DFT results

pristine TiN (100) facet, surface Ti atom (bonded to 5 N, and to O of the adsorbate; 0.1 Å below the adsorbate-free surface's top heavy atom; one of 2 alike) beside intact adsorbed CF3COOH, 0.86 nm⁻² coverage
functional: r2SCAN on r2SCAN+rVV10 geometries
remark: at best metastable, as a reacted form is lower
Ti Bader charge (ground state): 1.86 e
final-state partial charge on Ti from Bader analysis, including the charge of the core hole: 1.48 e
range (max − min) of Ti 2p3/2 shifts over like atoms in the initial-state approximation: 0.22 eV